Calculated properties

CuAu-type LiBi by r²SCAN → volume 23.9 Å³/atom
CsSnBrCl₂ perovskite [P4/mmm] by DD-r2SCANH with spin-orbit coupling → excess of the least direct gap over the band gap by DD-r2SCANH 0.00 eV
K2OsBr6 [Fm-3m] by PBE → largest atomic moment 1.21 μB, magnetisation 0.08 T, size of the spin polarisation at Fermi level 100 %, lead of parallel spins over the best other order 13 meV per magnetic atom
manganese titanium vanadium oxide Mn₃Ti₂V₃O₁₂ [P1] by r2SCAN+rVV10 → net magnetic moment 0.10 μB/atom